Simulation summary

* β-Si3N4(0001) with surface densities of 6.0 nm⁻² for NH2 and 6.0 nm⁻² for NH, band of the symmetric B-H stretch of BH2 bonded to B and N (2 modes per cell) at the reacting site after the step N-H* + B2H6 → N-B2H5* + H2, cell area 1.5 nm²: r2SCAN+rVV10 (remark: the product may have lower forms) avg. bond length (stretching bonds) 1.199 Å, k_∥ (Cartesian, interatomic, along the bond) 20.4 eV/Å²
* bare MgO(100), band of the antisymmetric C-H stretch of CH3 bonded to Si (4 modes per cell) at the reacting site after the step SiMe3(NMe2) → SiMe3* + NMe2*, cell area 1.4 nm²: rev-vdW-DF2 (remark: the product may have lower forms) avg. bond length (stretching bonds) 1.103 Å